Simulation summary

When barium zinc oxide (P3$_{1}$21) (uniaxial [1$\bar{1}$00] strain of -2%) is calculated with PBEsol (remark: without LO-TO splitting), the highest zone-center phonon is 627 cm-1. When SrCa$_{3}$O$_{8}$ (P2) is calculated with HSE06, the formation energy is -1.96 eV/atom. When BaPb$_{4}$SnS$_{6}$ (C2/m) is calculated with PBEsol, the hole mass (harmonic mean over directions) is 0.281 m_e, the shear modulus (Hill average) is 28.05 GPa, the Young's modulus (Hill average) is 72.07 GPa, the highest zone-centre vibration of the computed cell is 238.9 cm⁻¹, the energy of mixing from Ba5SnS6 and Pb5SnS6 in the C2/m structure is 3.068 meV/atom and the Poisson's ratio (Hill average) is 0.285. When rubidium dibromoiodate (R$\bar{3}$m) is calculated with r2SCAN, the density is 4.037 g/cm³, the mean distance to the nearest neighbour is 2.972 Å, the lattice constant a is 6.403 Å, the lattice constant c is 12.94 Å and the mean distance from the Rb site to its 8 nearest neighbours is 3.742 Å. In the lab, RbIBr2 (phase not stated) shows a density of 3.84 g/cm³. We ran r2SCAN on TiSi$_{2}$C$_{3}$ (Pmm2) and found that its volume is 11.3 Å³/atom. We ran MACE-MPA-0 (machine-learned potential) on YSi2TaSe8 (I-4m2) and found that its lowest optical phonon at the zone centre (negative if imaginary) is -39.68 cm⁻¹. When WTa$_{2}$Mo$_{6}$ (P$\bar{3}$1m) is calculated with PBEsol (remark: without LO-TO splitting), the highest zone-center phonon is 241 cm-1. We ran HSE06 on hexagonal yttrium disilicide (remark: without LO-TO splitting) and found that its highest zone-center phonon is 401 cm-1. When SiTe$_{2}$F$_{5}$ (C2/m) is calculated with HSE06+D3(BJ) (remark: doubtful: it includes the strain energy of another functional's geometry), the formation energy is -2.27 eV/atom. When NaHfS$_{2}$ (R$\bar{3}$m) is calculated with PBEsol, the bulk modulus is 67 GPa. We ran r2SCAN on Au$_{2}$In$_{2}$Sb (P$\bar{3}$m1) (uniaxial [11$\bar{2}$0] strain of -4.5%) and found that its lowest optical phonon at the zone centre (negative if imaginary) is 47.85 cm⁻¹. When Pb3Sn2S5 (Immm) is calculated with HSE06, the calculated band gap is 0.32 eV. We ran r²SCAN+D4 on BaSrO$_{4}$ (Cmmm) and found that its static dielectric constant is 17.7. We ran MACE-MPA-0 (machine-learned potential) on BeHgS$_{2}$ (I$\bar{4}$2d) and found that its bulk modulus is 64 GPa. We ran PET-OMat-S (machine-learned potential) on CuCoP (P4/nmm) and found that its formation energy is -0.32 eV/atom. When TiAg$_{2}$In (F$\bar{4}$3m) is calculated with HSE06, the calculated band gap is 0.00 eV. When Hf$_{3}$VN$_{4}$ (P$\bar{6}$m2) is calculated with PBEsol, the elastic constant C33 is 554.9 GPa, the elastic constant C44 is 105.5 GPa, the Poisson's ratio (Hill average) is 0.281, the longitudinal speed of sound in a polycrystal is 6.171 km/s, the transverse speed of sound in a polycrystal is 3.407 km/s and the elastic Debye temperature is 513.1 K. When Al$_{5}$P$_{2}$AsSb$_{2}$ (R3m) is calculated with PBEsol, the formation energy is -0.30 eV/atom. When ZrVAl$_{2}$ (I4/mmm) is calculated with PET-MAD-S 1.6 (machine-learned potential), the lowest optical phonon at the zone centre (negative if imaginary) is 49.65 cm⁻¹. When InBiS$_{2}$ (C2/m) is calculated with PBEsol, the lattice constant a is 16.92 Å, the lattice constant b is 3.747 Å, the lattice constant c is 6.463 Å, the density is 6.337 g/cm³, the mean distance to the nearest neighbour is 2.626 Å and the β of the conventional cell is 97.08 °. When CsInCl$_{2}$ (R$\bar{3}$m) is calculated with HSE06, the calculated smallest direct gap is 4.017 eV. We ran r2SCAN on Sc$_{2}$InAlN$_{4}$ (R3m) (under biaxial strain of +2.25% in the (0001) plane) and found that its energy relative to the unstrained cell is 16.38 meV/atom and its mean in-plane stress, positive in tension is 10.55 GPa. We ran HSE06 on SrCaAu$_{2}$Ga$_{2}$ (P$\bar{3}$m1) (under uniaxial strain of +1.5% in the [1$\bar{1}$00] direction, other dimensions fixed) and found that its density of states within about 0.2 eV of the Fermi level is 0.441 states/eV per atom, its energy relative to the unstrained cell is 1.658 meV/atom and its uniaxial stress, positive in tension is 1.584 GPa. We ran SOGGA on Sr$_{2}$CaGaN$_{3}$ (P4/mmm) ([110], [001] shear strain component = +1.8%) (remark: without LO-TO splitting) and found that its highest zone-center phonon is 806 cm-1. When Zr$_{2}$SnS$_{5}$Se (P3m1) (at 3 GPa) is calculated with r²SCAN+D3(BJ), the lowest optical phonon at the zone centre (negative if imaginary) is 33.79 cm⁻¹. When Hf$_{3}$Mo (Immm) is calculated with PET-MAD-S 1.6 (machine-learned potential) (remark: without LO-TO splitting), the highest zone-center phonon is 192 cm-1. We ran LDA on CsPdO$_{6}$I (P312) (remark: doubtful) and found that its hole mass (harmonic mean over directions) is 5.474 m_e. When PdSiS$_{4}$ (P$\bar{1}$) is calculated with PBEsol+DMFT, the largest lasting moment of a d shell in the paramagnet is 0.048 μB and the largest instantaneous moment of a d shell is 0.991 μB. We ran PBEsol on KAgCu$_{2}$Br$_{4}$ (I222) and found that its formation energy is -0.71 eV/atom. When Ti$_{5}$Cu (Cmmm) is calculated with PET-OMAD-S (machine-learned potential) (remark: doubtful: it relaxed to a cell whose proportions differ from the given one's by over 8%), the lowest optical phonon at the zone centre (negative if imaginary) is 106.8 cm⁻¹. We ran HSE06 on Sr$_{2}$Ge$_{3}$Al$_{5}$ (P$\bar{4}$m2) and found that its calculated band gap is 0.00 eV. We ran r2SCAN on GaAl3As4 (Pmm2) and found that its mean electronic relative permittivity is 8.916 and its long-wavelength refractive index (mean over directions) is 2.986. In experiments on Al0.75Ga0.25As (alloy, F-43m), the refractive index is 3.027 (film, at 1550 nm, m-line grating coupling).